Ni4GeSi3 (R3), -1.5% biaxial strain in the (0001) plane / MACE-MPA-0 (machine-learned potential) / average volume per atom: 12 Å³ per atom
RhCoPtAl3 (P4mm) / vdW-DF2 (remark: doubtful: it includes the strain energy of another functional's geometry) / heat of formation: -0.8 eV/atom